Simulation summary

Within B3LYP-D4/C-PCM, the first transition state in the aqueous cleavage of the Si-O bond of Si(OSiH3)3-OH (a cluster model of SiO2) by H2O2 (keeping its O-O bond) (3 further explicit waters, etchant at 1 mol/L, associative path; at this point: Si-O forms and 3 H transfers) is found to have an interatomic distance r(Si-O) for the bond to the departing group of 1.680 Å, an absolute value of the imaginary frequency of 557 cm⁻¹, an interatomic distance r(Si-O) for the developing bond of 1.851 Å and an angle θ between the incipient bond and the bond to the leaving group (LG) of 90 °.
Within HSE06 (partly with r2SCAN force constants) + T-matrix and Boltzmann transport, In on Be's site in wurtzite BeO [P63mc] (charge +1, no free-carrier scattering, 1e20 defects/cm³) (remark: the same calculation in r2SCAN missed its lab check on dopants that give free carriers; the defect's scattering is probably a little low; from a small supercell, whose images affect the defect strongly) is found to have a mean defect-induced phonon scattering rate at 3 THz of 130 ns⁻¹, a mean defect-induced phonon scattering rate at 4 THz of 490 ns⁻¹, a mean defect-induced phonon scattering rate at 6 THz of 71 ns⁻¹, a mean defect-induced phonon scattering rate at 8 THz of 67 ns⁻¹, a mean defect-induced phonon scattering rate at 12 THz of 99 ns⁻¹ and a mean defect-induced phonon scattering rate at 16 THz of 110 ns⁻¹.
Within a mean-field microkinetic model on optB88-vdW//rev-vdW-DF2 (worse than guessing on published processes), thermal RhAl ALD (substrate: Al/Rh-terminated RhAl(110), dose order: [RhCl(PF3)2]2, Al(CH3)3, H2) (doses: 10 Pa for 2 s then 100 Pa for 10 s then 100 Pa for 10 s, with 5 s purges) (remark: this model missed its lab check; growth from the precursor alone may be false; self-limited growth, off the film's composition, with solid Rh2P favoured) is found to have a net Al deposition per ALD cycle at 100 °C of 0.084 atoms/nm², a net Rh deposition per ALD cycle at 100 °C of 1.7 atoms/nm², a net Al deposition per ALD cycle at 200 °C of 0.80 atoms/nm² and a net Rh deposition per ALD cycle at 200 °C of 15 atoms/nm².
Within ωB97M-V//ωB97X-D3(BJ), gaseous SiMe3Br (name: bromotrimethylsilane) is found to have a Br 4p character of the orbital vacated on vertical ionization of 75 %, a C 2p character of the orbital vacated on vertical ionization of 19 % and a r.m.s. radius of the orbital that loses an electron on vertical ionisation of 1.9 Å.